Computed values

compound  symmetry  functional  computed band gap [eV]
ordered K₀.₅Na₀.₅C  Pnma  HSE  5.5
TiSn₂O₆  Cmm2  HSE  3.7
CrZrNb₁₀Te₁₆  Pm  r²SCAN  0.0
RbLiScHfO3N  Pmma  HSE  3.8